Calculated properties

## RbMgCrBr₆, film, in (112̄0) orientation,, approx. thickness 10 Å, Cl instead of the outermost Br
r2SCAN meta-GGA results
net magnetic moment μ: 0.33 μB/atom